Calculated properties

[HISS] PuRh3 (Pm-3m), (111) surface, 9.1 Å film: electron work function = 3.91 eV
[PBEsol] Te2As2S, Nb substituting for Te (Nb_{Te}) (site 1 of 2) in a sheet, 1 in 12: electron work function = 4.82 eV
[HISS] ScZr5N6 (scandium zirconium nitride) (C2/m, #12), (010) slab, 14.5 Å film: electron work function = 2.36 eV
[r2SCAN] Ca-Mg-Y compound CaMgY2 (P4/mmm, #123), (110) slab, 10.6 Å film: electron work function = 3.06 eV
[r2SCAN+SOC] NbCu2 (I4/mmm), (110) surface, 9.6 Å film: electron work function = 4.24 eV
[rVV10] AgSeO3 (P21/m), sheet, 1 layer: electron work function = 6.12 eV
[PBEsol] ordered Zr0.5Ti0.5C(11-20) surface (R-3m, #166), 8.0 Å film: electron work function = 3.74 eV
[EV93] Rh-Co-Cu-Al compound Rh2CoCu2Al5 (Amm2, #38), (010) slab, 6.3 Å film: electron work function = 4.27 eV
[r2SCAN+SOC] NbTi2SiC4 (P3m1), (11-20) surface, 8.1 Å film: electron work function = 3.49 eV
[HISS] MgIr2In (Fm-3m), (110) surface, 4.5 Å film: electron work function = 3.72 eV
[PBEsol] V-Mo-Mn compound V4MoMn5 (P4/mmm, #123), (110) slab, 6.0 Å film (remark: doubtful): electron work function = 4.82 eV
[SCAN+rVV10] FeTa2S6 (C2/m), sheet, 2 layers (remark: doubtful): electron work function = 5.58 eV
[r2SCAN] Y2Ge5 (yttrium germanide) (Pmmn, #59), (100) slab, 7.8 Å film: electron work function = 3.65 eV
[HSE12s] Zr-Ta-Ru compound ZrTaRu, (110) film, about 11 Å thick, with Rh for the outermost Ru: electron work function = 4.15 eV
[r2SCAN+SOC] TiIrGe (titanium iridium germanide) (P-6m2, #187), (11-20) slab, 8.5 Å film: electron work function = 4.58 eV
[GAM] Co-Ni-Ag compound Co2NiAg (P4mm, #99), (110) slab, 3.7 Å film: electron work function = 4.42 eV
[HSE06] BaGdO2 (barium gadolinium oxide) (R-3m, #166), (11-20) slab, 5.3 Å film: electron work function = 2.46 eV
[r2SCAN+SOC] TiWP2 (titanium tungsten phosphide) (P-3m1, #164), (10-10) slab, 11.0 Å film: electron work function = 4.64 eV
[r2SCAN] Hf2NbTe6 (hafnium niobium telluride) (C2/m, #12), sheet, 2 layers: electron work function = 4.77 eV
[v2-sregTM] InBiO2 (indium bismuth oxide), (10-10) film, about 9 Å thick (on the ordered crystal's own axes), with Au for the outermost Bi: electron work function = 4.12 eV
[PBEsol] Cd2SSe (Pmmn), (100) surface, 9.7 Å film: electron work function = 4.96 eV
[r2SCAN] Nb-W-Mo compound NbW2Mo (Fm-3m, #225), (110) slab, 9.0 Å film: electron work function = 4.63 eV
[PBEsol] Sc3CuZn3Si2 (P-62m), (10-10) surface, 22.1 Å film: electron work function = 3.47 eV
[r2SCAN+SOC] Ca-Mg-In compound CaMgIn (P4/nmm, #129), (100) slab, 17.8 Å film: electron work function = 3.29 eV
[r2SCAN] MnGaSi (I4/mmm), (110) surface, 8.3 Å film (remark: doubtful): electron work function = 4.38 eV
[r2SCAN] Ti-Pd compound TiPd, (100) film, about 11 Å thick: electron work function = 4.18 eV
[r2SCAN+SOC] Mg-Pt-Cu-In compound MgPtCuIn (F-43m, #216), (110) slab, 11.2 Å film: electron work function = 4.21 eV
[PBEsol] V-W compound V4W (R-3m, #166), (10-11) slab, 10.6 Å film: electron work function = 3.82 eV
[TASK] ordered MoS0.5SeTe0.5, Cl substituting for S (Cl_{S}) in a sheet, 1 in 6 (remark: doubtful): electron work function = 3.93 eV
[PBEsol] Nb2V3Mo2 (R-3m), (0001) surface, 6.2 Å film: electron work function = 3.95 eV
[optPBE-vdW] Pd-Al compound Pd8Al, (001) film, about 8 Å thick: electron work function = 5.19 eV
[PBEsol] La-Cu-Zn-Ga compound LaCuZnGa2 (I-4m2, #119), (100) slab, 6.4 Å film: electron work function = 3.79 eV